1. cubic CdS (space group F-43m), Sr substituting for Cd (SrCd): DD-RSH-CAM (remark: a charge may not be stable) transition level above valence band (+2/0) 0.29 eV, transition level below conduction band (+2/0) 2.39 eV
2. the product complex of the gas-phase protolysis Rh(EtCp)(chd) + HBr → Rh(chd)Br + EtCpH, singlet; EtCpH: 1-ethylcyclopentadiene, chd: 1,3-cyclohexadiene: ωB97X-D3(BJ) Rh-C distance (bond that the reaction breaks) 2.14 Å, Rh-C Mayer bond order (bond that the reaction breaks) 1.99, H-Br distance (bond that the reaction breaks) 2.59 Å, H-Br Mayer bond order (bond that the reaction breaks) 0.00, Rh-Br distance (bond that the reaction forms) 2.53 Å, Rh-Br Mayer bond order (bond that the reaction forms) 0.71
3. CdTe, Cl–P complex (ClTe–PTe), charge 0, atom: P with 4 Cd at 2.47 to 2.53 Å, part of the defect: r²SCAN ΔSCF (remark: such values missed their lab check, which had only other elements) core-level P 2p binding-energy shift (relative to P on Te's site at charge -1) 0.35 eV, initial-state part of the P 2p shift (relative to P on Te's site at charge -1) 0.34 eV, final-state (screening) part of the P 2p shift (relative to P on Te's site at charge -1) 0.01 eV
4. unfunctionalized NiAl(110), ordered monolayer of the carboxylic acid C12H25NO2 (R-COOH → RCOO* + ½ H2, R = 11-aminoundecyl), 3.46 molecules per nm², 2 per cell: rev-vdW-DF2 (remark: not checked against measurements) reaction energy per molecule (from the uncoated surface and the gas, negative if favourable) -2.39 eV, reaction energy per area (from the uncoated surface and the gas, negative if favourable) -8.3 eV/nm², work function of the uncoated surface 4.89 eV
5. clean (10-10)-oriented AlN surface, Cl atom (in Cl2HSi; bonded to Si) of reacted SiHCl3 (split into Cl2HSi (on Al and N) and Cl (on Al)), coverage 1.08 per nm²: HSE06 ΔSCF on r²SCAN+rVV10 geometries (remark: not checked against measurements; other products may be lower) core-level Cl 2p3/2 binding-energy shift (relative to Cl bonded to Si in gaseous SiHCl3) -1.81 eV
6. 6-layer stack of WS₂ in AbA BcB CaC AbA CaC AbA stacking, sites lettered from the bottom, anions in capitals: HSE06 on r²SCAN+rVV10 geometries (remark: not checked against measurements) share of the valence band maximum on layer 6 from the bottom 5 %, conduction band minimum relative to the vacuum above (at K) -3.945 eV, share of the conduction band minimum on layer 1 from the bottom 100 %, share of the conduction band minimum on layer 2 from the bottom 0.00 %, share of the conduction band minimum on layer 3 from the bottom 0.00 %, share of the conduction band minimum on layer 4 from the bottom 0.00 %
7. adsorbate-free Ag(111) surface, ordered monolayer of the alkyne C8H6 (R-C≡CH → RCC* + ½ H2, R = phenyl), 3.47 molecules per nm², 1 per cell: r²SCAN+rVV10 on rev-vdW-DF2 geometries (remark: this kind of calculation missed its lab check; such changes were mostly too negative) change in work function on coating -1.17 eV
8. amorphous InGaZnO_x (In/Ga/Zn molar ratio 4/1/1), In atom (bonded to 5 O; to 6 O without the defect; 2.43 Å from the defect) at an O vacancy (charge 0; the missing O was bonded to 2 In, 1 Ga and 1 Zn; nearest metals Zn at 1.7 Å, Ga at 1.7 Å, In at 2.4 Å, In at 2.4 Å and Ga at 3.3 Å): r2SCAN (remark: such values missed their lab check, which had only other elements; a learned potential made the glass) quadrupole coupling C_Q of ¹¹⁵In 170 MHz, field-gradient asymmetry η 0.81